Calculated properties

At the r2SCAN+U level, MgMn2MoO6 (P-1) shows a magnetization M of 0.00 μB/atom. According to r2SCAN, monoclinic Nb$_{2}$Cr$_{2}$Mn$_{2}$Ga$_{3}$C$_{3}$ (C2/c) has a magnetization M of 0.75 μB/atom. According to r2SCAN, Co2ZnGe (Fm-3m) has a magnetization M of 0.00 μB/atom. According to r2SCANh, rhombohedral AlVO$_{3}$ (R3c) has a magnetization M of 0.40 μB/atom. At the r2SCAN level, monoclinic GdGaO$_{2}$ (P2$_{1}$) (remark: the magnetic order is undecided) shows a magnetization M of 0.00 μB/atom. At the r2SCAN level, orthorhombic MgBO$_{2}$F (Pbca) shows a magnetization M of 0.00 μB/atom. At the r2SCAN level, Nb11Tc7O52 (P3) shows a magnetization M of 0.00 μB/atom. According to r2SCAN, Ti4Fe7CuSn2Ge2 (Cmm2) has a magnetization M of 0.09 μB/atom. According to r2SCAN, Pt4Ge5 (Pmn21) has a magnetization M of 0.00 μB/atom. According to r2SCAN+U+rVV10, SrPb3Fe4O4(BO3)4 (Pm) has a magnetization M of 0.00 μB/atom. According to r2SCAN+rVV10, rhombohedral Ge$_{2}$Sb$_{4}$Se$_{3}$ (R-3m) has a magnetization M of 0.00 μB/atom. According to r2SCAN+U, orthorhombic Ti$_{2}$GeO$_{5}$ (Pbca) has a magnetization M of 0.00 μB/atom.